DFT results

In6TeS5 (Cm)
functional: PBEsol+D3(BJ)
orientationally averaged effective hole mass (harmonic average): 0.203 m_0
excess enthalpy over a mechanical mixture of R-3m InTe and R-3m InS: 13.63 meV per atom

Sn₃S₂Se₄ (P3m1)
functional: PBEsol+D3(BJ)
orientationally averaged effective hole mass (harmonic average): 0.559 m_0

CdGa₂S₃Se (P1)
functional: r2SCAN
orientationally averaged effective hole mass (harmonic average): 0.556 m_0

RbAgF2 (R-3m)
functional: r2SCAN
remark: doubtful
orientationally averaged effective hole mass (harmonic average): 4.383 m_0